CrW3 (space group Fm-3m) | DFT (PBE) (remark: doubtful) | enthalpy of mixing ΔH_mix with respect to pure Im-3m chromium and Im-3m tungsten 56.11 meV atom⁻¹